compound & case & theory & remark & result \\
\hline
clean Rh(111) single-crystal surface & ordered monolayer of the phosphonic acid C18H39O3P (R-PO(OH)2 → RPO3* + H2, R = octadecyl), 4.02 molecules/nm², 1 per cell & rev-vdW-DF2 & not checked against measurements & reaction energy per molecule (from the uncoated surface and the gas, negative if favourable) -2.29 eV; reaction energy per area (from the uncoated surface and the gas, negative if favourable) -9.2 eV/nm²; work function of the uncoated surface 5.47 eV \\
SiO2/relaxed Si0.25Ge0.75(001) & O atom (bonded to 2 Si at 1.61 to 1.63 Å with an angle of 138°; 3.3 Å from the defect's centre; 1.4 Å into the amorphous SiO2 from the interface) at a Ge dangling bond (backed by two Si and one Ge) (charge 0; spin moment 1 μB; 0.9 Å into the Si0.25Ge0.75 from the interface) in a stack & HSE06 ΔSCF & atoms' shifts narrowly missed their lab check; one small model of the interface; the alloy is an ordered stand-in; the mean of any spin-split line & core-level O 1s binding-energy shift (relative to the same atom without the defect) -0.03 eV \\
α-cristobalite SiO2(101) with 4.9 single silanols per nm² & reaction O-Ni(EtCp)* + H2O → O-Ni(OH)* + EtCpH (co-reactant's ligand exchange; following O-H* + Ni(EtCp)2 → O-Ni(EtCp)* + EtCpH; the grafted Ni is bonded to one O and one OH of the surface), 1.63 nm² cell & ωB97M-V//r²SCAN+rVV10 & not checked against measurements & adsorption energy before reaction (negative if bound) -0.77 eV; reaction energy (from the separated reactants to the separated products) 0.86 eV; reaction energy (from the separated reactants to the adsorbed products, before desorption) 0.06 eV; desorption energy of the gaseous product 0.80 eV \\
diffusion of the Ti vacancy along the Σ3 (111)[1-10] symmetric tilt grain boundary in rock-salt TiN & - & PBEsol & not checked against measurements & migration barrier (along [1-10]) 3.39 eV; migration barrier (along [11-2]) 3.39 eV; migration barrier in the easiest direction minus the bulk's -0.62 eV; migration barrier in the easiest direction minus the bulk's, plus the segregation energy -0.55 eV \\
Ru(0001), with a quarter layer of O in hcp hollows (2×2) & I atom (bonded to H, and to Ru of the surface) of intact adsorbed HI, coverage 0.99 per nm² & PBEsol ΔSCF on r²SCAN+rVV10 geometries & its lab check passed, but had no case like this; at best metastable, as a reacted form is lower & core-level I 3d5/2 binding energy (from the Fermi level, calibrated to one measured line) 620.68 eV \\
P63mc 4H-SiC with 2.78% V occupancy of the Si sublattice (1.3×10²¹ cm⁻³) & r2SCAN cell dimensions of the dopant-free crystal, periodic neutral dopants, k site 4-fold coordinated by C, local point group m, spin-orbit effects excluded & r2SCAN & not checked against measurements; another form is close in energy, and other methods may prefer it & theoretical mean energy of the third-lowest majority-spin impurity band in the gap (above the valence band edge) 2.57 eV; theoretical bottom of the third-lowest majority-spin impurity band in the gap (above the valence band edge) 2.38 eV; theoretical top of the third-lowest majority-spin impurity band in the gap (above the valence band edge) 2.87 eV; filling of the third-lowest majority-spin impurity band in the gap 0.0 %; share on V of the third-lowest majority-spin impurity band in the gap 53 %; share on V's neighbors of the third-lowest majority-spin impurity band in the gap 10 % \\
amorphous indium gallium zinc oxide with an atomic ratio of In:Ga:Zn = 1:2:1 & In atom (bonded to 6 O at 2.08 to 2.37 Å), non-defective cell, melt-quench realization 8 & r2SCAN & such values missed their lab check, which had only other elements; a learned potential made the glass & quadrupole coupling C_Q of ¹¹⁵In 202 MHz; field-gradient asymmetry η 0.84 \\
Si3N4 on polar Al0.25Ga0.75N surfaces & Al atom (bonded to 3 N at 1.87 to 1.88 Å and 1 Se at 2.38 Å; bonded to the added Se; 1.0 Å into the Al0.25Ga0.75N from the interface at the metal face (0001) of Al0.25Ga0.75N) at an N dangling bond (backed by two Si and one Al) with Se in place of the N (charge 0; 1.4 Å into the amorphous Si3N4 from the interface at the metal face (0001) of Al0.25Ga0.75N) in a stack & r²SCAN ΔSCF on HSE06 geometries & atoms' shifts narrowly missed their lab check; one small model of the interface; the frozen core made Al's shifts 12% off in test molecules & core-level Al 2p binding-energy shift (relative to the mean line inside the Al0.25Ga0.75N without the defect) -0.02 eV \\
the gas-phase protolysis SiH(N(CH3)2)3 + HCl → SiHCl(N(CH3)2)2 + HN(CH3)2 & - & ωB97M-V//ωB97X-D3(BJ) & - & reaction enthalpy at 298 K -40.4 kJ/mol; Gibbs energy of reaction at 100 °C and 1 bar -54.8 kJ/mol; Gibbs energy of reaction at 200 °C and 1 bar -58.7 kJ/mol; Gibbs energy of reaction at 300 °C and 1 bar -62.4 kJ/mol; Gibbs energy of reaction at 400 °C and 1 bar -66.1 kJ/mol \\
3C-GaP & Mn(i) & DD-RSH-CAM & a lower state may be missing; this method missed its lab check & highest stable charge 2 e; lowest stable charge 0.00 e \\
Nb2O5 (amorphous) & reaction Nb-O + NH3 → Nb-NH2 + H-O of one molecule with one Nb-O bond, one representative site, d(Nb–O) = 2.05 Å, ∠Nb–O–Nb = 110°, attacked Nb bound to 7 O, leaving O to 2 Nb & transition-state theory on r²SCAN+rVV10 & not checked against measurements; a learned potential made the glass; other bonds change too; may be several orders of magnitude too high; the search is unsure in glasses with a metal; the attacked bond doesn't fully break; no tunnelling or back reaction & log10 of the rate per bond in s⁻¹ (in equilibrium with the gas at 1 bar, 25 °C) -20.3 \\
amorphous In-Ga-O with In:Ga = 1:2 & O atom (bonded to 2 In and 1 Ga at 1.81 to 2.15 Å), non-defective cell, melt-quench realization 6 & r2SCAN & such values missed their lab check; a learned potential made the glass & quadrupole coupling C_Q of ¹⁷O -4.05 MHz; field-gradient asymmetry η 0.86 \\
AlN(0001), with three F for every four top Al atoms, after adsorbing 1.0 HF per nm² & reaction HF(g) → HF(surface, split or whole), 1.00 nm² cell & RPA@PBEsol//r²SCAN+rVV10 & not checked against measurements; a rebuilt layer, which a real surface needn't reach; the polar slab has an unscreened field & mean reaction energy (from zero up to this coverage) -1.57 eV \\
amorphous Ga-Zn-O with Ga:Zn = 1:2 & Zn atom (bonded to 4 O at 1.91 to 2.07 Å), non-defective cell, melt-quench realization 4 & r2SCAN & such values missed their lab check; a learned potential made the glass & quadrupole coupling C_Q of ⁶⁷Zn 31.7 MHz; field-gradient asymmetry η 0.24 \\
(-111) facet of HfF4 & reaction Hf* + 4 F* + 2 CH3OH(g) → Hf vacancy + HfF2(OCH3)2(g) + 2 HF(g) at a top Hf atom (originally bonded to 6 F), 1.78 nm² surface cell & ωB97M-V//r²SCAN+rVV10 & r2SCAN+rVV10 missed its lab check on which materials etch & overall reaction energy per atom removed 3.70 eV \\
zinc-blende ZnS & Vac(S)-Vac(S) complex, q = 0 & r2SCAN & - & Bader charge of S (mean over 2 atoms 4.8 Å from the defect's centre) -0.94 e; Bader charge of S (one atom 5.2 Å from the defect's centre) -0.93 e; Bader charge of S (one atom 6.0 Å from the defect's centre) -0.94 e \\